Calculated properties

Within r2SCAN, PrP₃O₉·3H₂O (P-6, no. 174) is found to have a formation energy of -2.03 eV per atom.

Within r2SCAN+rVV10, K₃Ag₂CeCl₉ (P-3m1, no. 164) is found to have a formation energy of -1.84 eV per atom.

Within r2SCAN, Sc2Ti2O5S2 (I4/mmm) is found to have a formation energy of -3.02 eV per atom.

LuAg(SO₄)₂ (P2₁/m, no. 11) was studied in r2SCAN, where its formation energy equals -1.91 eV per atom.

La₆Pd₅Ag (Immm, no. 71) was studied in r2SCAN, where its formation energy equals -0.68 eV per atom.

CaAu₂ZnGa (I-4m2, no. 119) was studied in r2SCAN, where its formation energy equals -0.56 eV per atom.

C₁₃H₈BBr₉N₆Pd (P-1, no. 2) was studied in r2SCAN+rVV10, where its formation energy equals 0.10 eV per atom.

Within r2SCAN+rVV10, Sr₂Au₅Sb₃ (Ibam, no. 72) is found to have a formation energy of -0.55 eV per atom.

Within r2SCAN+rVV10, C₆H₁₂N₆O₁₀Zn (P-1, no. 2) is found to have a formation energy of -0.46 eV per atom.

C₅H₇N₃O₂ (P2₁/c, no. 14) was studied in r2SCAN+rVV10, where its formation energy equals -0.22 eV per atom.

Within r2SCAN+rVV10, CoPtSb6 (C2/m) is found to have a formation energy of -0.22 eV per atom.

Tl3LaSb2Se6 (C2/m) was studied in r2SCAN+rVV10, where its formation energy equals -0.80 eV per atom.